Simulation summary

reaction Pt(MeCp)(CH3)2* → Pt(CH3)2* + (MeCp)* on Si-terminated PtSi(011) (axes b < a < c) by rev-vdW-DF2 (remark: the barrier may be far too high, as the path may not begin at the reactant's lowest pose) -> Pt-C distance in the transition state (breaking bond) 2.60 Å, magnitude of the transition state's imaginary frequency (rigid slab) 79 cm-1, net Bader charge on the adsorbate in the transition state -1.31 e, zero-point correction to the forward barrier -0.04 eV